TiN(100) (clean surface), reaction [C2H3O2]* + RuCpEt(CO)2 → [C2H3O2]Ru(C5H5)Et(CO)* + CO (RuCpEt(CO)2 = dicarbonyl(cyclopentadienyl)(ethyl)ruthenium) at a full inhibitor layer of acetic acid (bound by AcOH → C2H3O2* + ½ H2; 5.6 per nm²), less one molecule per cell,, supercell area of 1.78 nm² by rev-vdW-DF2//r2SCAN+rVV10 (remark: not checked against measurements; from a constrained structure, not a true saddle) => transition-state energy relative to the separated reactants 2.65 eV, E_a from the adsorbed state 3.68 eV
(-111) facet of monoclinic HfO2 bearing 2.3 terminal and 2.3 bridging hydroxyl (OH) groups per square nanometer, reaction MoCl5 → MoCl4* + Cl*, supercell area of 1.31 nm² by optB88-vdW//r2SCAN+rVV10 (remark: r2SCAN+rVV10 missed its lab check on barriers; a higher saddle may lie on the way; an unconfirmed saddle; other bonds change too; the saddle covers only part of the step; the saddle may be that of another motion) => transition-state energy relative to the separated reactants -2.72 eV
bare (111) face of copper, reaction Si(NCO)4 → Si(NCO)3* + NCO* at a full inhibitor layer of aniline (bound by aniline → C6H6N* + ½ H2; 5.4 per nm²), less one molecule per cell,, supercell area of 1.48 nm² by optB88-vdW//r2SCAN+rVV10 (remark: not checked against measurements; a higher saddle may lie on the way; a surface atom is drawn up, over an unknown barrier; an unconfirmed saddle) => transition-state energy relative to the separated reactants 2.01 eV, E_a from the adsorbed state 2.62 eV, shift of the transition-state energy by the inhibitor, inhibited less uninhibited surface, each at its best site 1.54 eV
bare (0001) face of ruthenium, reaction C7H5O* + H2 → benzaldehyde + H* at a full inhibitor layer of benzaldehyde (bound by benzaldehyde → C7H5O* + ½ H2; 2.5 per nm²), supercell area of 1.57 nm² by RPBE//r2SCAN+rVV10 (remark: r2SCAN+rVV10 missed its lab check on layers' densities and losses) => transition-state energy relative to the separated reactants 0.35 eV, largest on-path barrier, referenced to a local minimum along the path 0.20 eV, reaction energy from the separated reactants to the adsorbed products -0.41 eV, reaction energy from the separated reactants to the separated products -0.31 eV, reaction energy for desorption of the gaseous product 0.09 eV
bare (110) face of tungsten, reaction Hf(MeCp)2Me2 → C14H19Hf* + H* (by C-H scission; Hf(MeCp)2Me2 = dimethylbis(methylcyclopentadienyl)hafnium) at a full inhibitor layer of aniline (bound by aniline → C6H6N* + ½ H2; 2.7 per nm²), supercell area of 1.48 nm² by rev-vdW-DF2//r2SCAN+rVV10 (remark: not checked against measurements) => transition-state energy relative to the separated reactants 0.71 eV, E_a from the adsorbed state 1.46 eV, shift of the transition-state energy by the inhibitor, inhibited less uninhibited surface, each at its best site 2.78 eV, reaction energy from the separated reactants to the adsorbed products -0.07 eV
non-crystalline SiO2 with 4.1 surface OH groups per square nanometer, reaction O-[C3H9Si]* + Y(MeCp)3 → O-Y(MeCp)2* + [C3H9Si]MeCp (Y(MeCp)3 = tris(methylcyclopentadienyl)yttrium) at a full inhibitor layer of (dimethylamino)trimethylsilane (bound by SiMe3(NMe2) + H* → SiC3H9* + C2H7N; 2.8 per nm²), supercell area of 1.45 nm² by HSE06-D3(BJ)//r2SCAN+rVV10 (remark: not checked against measurements; a higher saddle may lie on the way; one patch of a glass that a learned potential made; the slab has a lower form) => transition-state energy relative to the separated reactants 3.04 eV, E_a from the adsorbed state 3.85 eV